Calculated properties

r2SCAN with the RPA's correction predicts that CaPt₃Al₂ (P6/mmm, hexagonal) has an average vacancy-set energy with RPA correction of 1.59 eV. r2SCAN with the RPA's correction gives TaNb₂Si₂ (P4/mbm, tetragonal) an average vacancy-set energy with RPA correction of 1.51 eV.